First-principles data

The neutral point defect Vac_Be (10-fold site) in Be12W [I4/mmm] (52-atom host supercell) was studied in OFR2, where its mean density of states in a window of roughly ±0.4 eV centred on EF equals 0.157 states/eV per atom.